{"formula": "Ti(CH3CH(CH3)OH)N adsorbed on N/Ti-terminated TiN(100)", "xc": "rev-vdW-DF2", "titanium–nitrogen bond length in the adsorbate [angstrom]": 1.74}